Computed values

CuAu-ordered Ga2PAs in P-4m2 | PBE+D3(BJ) | mean atomic volume: 21.6 Å^3/atom